Simulation summary

Within optB88-vdW//rev-vdW-DF2, CH₃OH* dissociation into CH₂OH* + H* on the Mo(321) surface at an acac coverage of 1.8 nm⁻² (1.67 nm² cell, acac: acetylacetonate) (remark: the same calculation in rev-vdW-DF2 missed its lab check on clean surfaces' barriers; the layer has a lower arrangement that the search missed) is found to have an activation barrier from the adsorbed reactant of 0.79 eV and a reverse activation barrier from the separately adsorbed products of 1.22 eV.
Within r²SCAN+rVV10//rev-vdW-DF2, the reaction Rh(hfac)(CO)2* → Rh(CO)2* + hfac* on Rh(111) precovered with 5.7 CO per nm² (1.57 nm² cell, hfac: hexafluoroacetylacetonate) (remark: the same calculation in rev-vdW-DF2 missed its lab check on clean surfaces' barriers; the barrier may be too high, as the path starts above the reactants' lowest state; the slab's lower magnetic state isn't used) is found to have an activation barrier from the adsorbed reactant of 0.88 eV, an energy of the transition state relative to the gas-phase reactant of -2.64 eV and an energy of the transition state less that on the clean surface, both relative to the gas of 0.73 eV.
Within r²SCAN+rVV10//rev-vdW-DF2, the reaction Ir(MeCp)(chd)* → Ir(MeCp)* + chd* on Ir(211) precovered with 1.6 (MeCp) per nm² (1.82 nm² cell, chd: 1,3-cyclohexadiene) (remark: the same calculation in rev-vdW-DF2 missed its lab check on clean surfaces' barriers; an adsorbate's ring lies on the surface, and has nearly left its metal) is found to have an activation barrier from the adsorbed reactant of 1.31 eV.
the reaction Mo((CH3)3CN)2* → Mo(CH3C(CH2)(CH3)N)((CH3)3CN)* + H* on Si-terminated Mo5Si3(110) was studied in r²SCAN+rVV10//rev-vdW-DF2 (remark: the same calculation in rev-vdW-DF2 missed its lab check), where its activation barrier from the adsorbed reactant equals 1.62 eV.